Crystal  System  Theory  Remark  ¹¹⁵In quadrupolar coupling constant C_Q [MHz]
amorphous InGaZnO4 (cooled at 270 K/ps)  In atom (bonded to 5 O at 2.05 to 2.20 Å), defect-free, quenched sample 4  HSE06 on r2SCAN geometries  such values missed their lab check, which had only other elements; a learned potential made the glass  291